First-principles data

Compound  Symmetry  Functional  Lowest optical phonon at the zone centre (negative if imaginary) [cm⁻¹]
Li2CuAs  F-43m, cubic  DFT (PBEsol)  143.4